First-principles data

Q: What does DFT-PBEsol give for SrHfP2 (R-3m) (1 GPa)?
A: The change in volume is -1.167 %.

Q: What does rev-vdW-DF2 give for SnZnSSe (P-6m2) (1 GPa)?
A: The change in volume is -5.428 %.

Task: estimate the DFT (r2SCAN) result for PbCdSeTe (R3m) (4.5 GPa).
Answer: change in volume -6.881 %

Q: What does DFT-PBE give for Cd2CrO4 (I4/mmm) (5 GPa)?
A: The change in volume is -2.977 %.